Computed values

| compound | case | functional | remark | stable defect charge at EF − EV = 0, with EV that of a-Si3N4 [e] | thermodynamically stable charge state for EF at the a-Si3N4 CBM [e] |
|---|---|---|---|---|---|
| substitutional La_Si near the interface of SiO2 on a Si3N4 substrate | at a depth of 1.8 Å in amorphous SiO2 from interface 2, with 1 N and 3 O nearest neighbors | HISS | one site in one model; shallow levels aren't counted | 0.00 | -1 |